First-principles data

According to LAK on r²SCAN geometries, GaP (F-43m) with C on 3.12% of the Ga sites (7.7×10²⁰ cm⁻³) (periodic array of neutral dopants, at the undoped r2SCAN lattice, no spin-orbit coupling) (remark: not checked against measurements) has a calculated mean energy of the minority-spin impurity band in the gap (above the valence band edge) of 1.77 eV, a calculated bottom of the minority-spin impurity band in the gap (above the valence band edge) of 1.36 eV, a calculated top of the minority-spin impurity band in the gap (above the valence band edge) of 1.90 eV, a filling of the minority-spin impurity band in the gap of 27 %, a share on C of the minority-spin impurity band in the gap of 18 % and a share on C's neighbors of the minority-spin impurity band in the gap of 33 %.

At the HSE06 (relaxed in HSE06) level, oxygen vacancy in amorphous indium–silicon oxide (In:Si atomic ratio 14:1) (remark: a learned potential made the glass; probably too shallow; leaves out levels buried in the valence band; some of its traps are shallow in r2SCAN, and may ionise in a larger cell) shows a standard deviation over sites of the filled Kohn-Sham defect level (charge 0) of 0.33 eV.